According to PBE+D3(BJ), HfWS2Se2 in P3m1 has a cell volume per atom of 20.5 A^3/atom.